Crystal  Space group  Case  Method  Remark  Result  expt.
monoclinic Al2Ga4SbAs5  C2  -  r²SCAN  -  electronic density of states near the Fermi level (within about 0.4 eV) 0.327 states/eV per atom; highest zone-center phonon frequency of the computed cell 286.5 cm⁻¹  -
hexagonal AgRbTe  P6_3/mmc  -  r2SCANh  -  calculated band gap 1.3 eV  -
VHf2NbC4  Cmmm  -  r2SCAN+SOC  doubtful: it includes the strain energy of another functional's geometry  E_f -0.8 eV atom⁻¹  -
chalcopyrite AlCuSe2  -  under biaxial strain of +1% in the (100) plane  r2SCAN+D3(BJ)  -  calculated minimum vertical band gap 1.460 eV  unstrained AlCuSe2 (chalcopyrite, I-42d): band gap 2.67 eV (298 K)
AlSe  R3m  -  r2SCAN+D3(BJ)  -  a-axis lattice constant 3.740 Å; c 24.63 Å; ρ 3.539 g/cm3; mean distance to the closest neighbouring atom 2.442 Å; shortest Al–X distance (X any atom) 2.442 Å  -
CdB2TiO6  R-3  -  SevenNet-0 (machine-learned potential)  -  shear modulus (VRH average) 52.97 GPa; VRH Young's modulus 139.7 GPa; single-crystal elastic constant C11 273.6 GPa; single-crystal elastic constant C12 105.7 GPa; single-crystal elastic constant C13 82.26 GPa; single-crystal elastic constant C33 140.1 GPa  -
rhombohedral PbCdTl2Br6  R3  -  GLLB-SC  -  hole conductivity effective mass (directional harmonic mean) 1.055 m_e  -
InGa5P6  P3m1  -  PBEsol  -  lowest zone-center optical phonon frequency (negative if imaginary) 42.71 cm⁻¹  -
TaNbWZn  I4/mmm  -  PET-OMat-S (machine-learned potential)  -  E_f 0.0 eV atom⁻¹  -
triclinic Cr2MnS4  P-1  -  HSE06  doubtful  me* 0.79 m_e  -
rhombohedral Be5STe4  R3m  under biaxial strain of +2% in the (10-10) plane  HSEsol  -  calculated band gap 2.1 eV  -
orthorhombic In3ScO6  Pmn2_1  -  r2SCAN+D3(BJ)-ATM  -  calculated band gap 2.1 eV  -
rhombohedral ZnHg2BeTe4  R3m  -  PBEsol  -  lowest zone-center optical phonon frequency (negative if imaginary) 17.98 cm⁻¹  -
monoclinic Pt4Si3Ge  Pm  -3% strain along [001], no Poisson relaxation  r²SCAN  -  mean distance to the closest neighbouring atom 2.417 Å; shortest Pt–X distance (X in the first shell) 2.400 Å; distance from platinum to the furthest atom in its first coordination sphere 3.003 Å  -
tetragonal PtLaGe3  I4mm  -  N12  -  electronic density of states near the Fermi level (within about 0.2 eV) 0.293 states/eV per atom  -
tetragonal Al3Ru2In  P4/mmm  -  PBEsol  without LO-TO splitting  top zone-centre optical mode 436 cm⁻¹  -
monoclinic SnHgAg2S2Te2  C2  -  PBEsol  -  cell volume per atom 28 Å³ per atom  -
cubic RhNa2  Fm-3m  -  optPBE-vdW  -  lowest zone-center optical phonon frequency (negative if imaginary) 146.6 cm⁻¹  -
MgGeF6  Fm-3m  -  LDA  -  me* 0.58 m_e  -
cubic V  Im-3m  -0.75% axial strain in the [111] direction  LDA  -  average vF 3.962 10⁵ m/s; direction-averaged Drude plasma frequency 8.290 eV; Drude ħω_p (ab-plane component) 8.290 eV; unscreened plasma frequency along c 8.291 eV; direction-averaged ρλ 3.423 10⁻¹⁶ Ω m²; in-plane ρλ product 3.417 10⁻¹⁶ Ω m²  unstrained V (Im-3m): plasma energy 5.29 eV (from infrared Drude fit, optical), plasma energy 4.92 eV (from infrared Drude fit, optical), plasma energy 5.2 eV
rhombohedral Al3In2As4Sb  R3m  -  PBE0  -  calculated minimum vertical band gap 1.702 eV  -
cubic Mg4TeSe3  Pm-3m  +2% (111) biaxial strain, out-of-plane dimension fixed  HISS  without LO-TO splitting  top zone-centre optical mode 249 cm⁻¹  -
orthorhombic PbAg2S3  Cmc2_1  -  MACE-MPA-0 (machine-learned potential)  -  E_f -0.1 eV atom⁻¹  -
rhombohedral Zn3Cd4Se7  R3m  -  Stillinger-Weber (force field)  -  single-crystal elastic constant C44 24.67 GPa; Poisson's ratio (Hill) 0.283; polycrystalline longitudinal elastic wave velocity vl 4.213 km/s; polycrystalline transverse sound velocity 2.317 km/s; Debye temperature ΘD from the average sound velocity 261.5 K  -